formula  symmetry  case  functional  surface energy [J/m²]  experiment
orthorhombic AgCu2Sn  Pmmn  (100) face, 8.8 Å thick layer  DFT-PBEsol  0.9  -
Ni (nickel)  -  (110) face, 8.6 Å thick layer  DFT-PBEsol  2.7  Ni (Fm-3m): mean surface energy 1.9 J/m² (solid-vapour, near melting point)
orthorhombic PdNiGeSi  Pmn2_1  (100) face, 6.9 Å thick layer  MACE-MPA-0 (machine-learned potential)  1.3  -
GaSb (gallium antimonide)  -  (110) face, 13.2 Å thick layer  DFT-PBE  0.5  -